DFT results

formula  symmetry  case  functional  remark  result
Si2ON2  Cmc21  Ir on Si's site  r²SCAN  this charge state isn't settled  shortest Ir–N bond length, q = -1 2.01 Å; off-center displacement of Ir (charge state -1) 0.44 Å
otherwise H-covered Ge(001) with a (2×1) reconstruction  -  reaction Si2H6(g) → Si2H5* + H* (dissociative adsorption) at the two atoms of one dimer (bare Ge and bare Ge), surface cell area 2.56 nm²  r²SCAN+rVV10  -  d(Si–Ge) at the TS (bond formed) 2.83 Å; d(H–Ge) at the TS (bond formed) 1.68 Å; transition-state interatomic distance of the Si–H bond broken in the reaction 1.74 Å; lower bound on the imaginary vibrational wavenumber of the transition state 196 cm⁻¹
GaN in the wurtzite structure  -  (0001) film, biaxial in-plane strain of -2%  r²SCAN+rVV10  not checked against measurements  a lattice parameter 3.113 Å; cell length c 5.225 Å
bare Ru(0001) slab  -  tetrakis(tert-butoxo)hafnium adsorbed on a full inhibitor layer of (dimethylamino)trimethylsilane (bound by SiMe3(NMe2) → SiC5H14N* + ½ H2; 1.9 per nm²), less one molecule per cell,, 1.57 nm² surface unit cell, gas-phase pressure of 10 Pa  transition-state theory on rev-vdW-DF2//r²SCAN+rVV10  not checked against measurements; the inhibitors move aside, over an unknown barrier; with estimated vibrations  log10 θeq of the intact molecule at 250 °C, neglecting reactions -8.6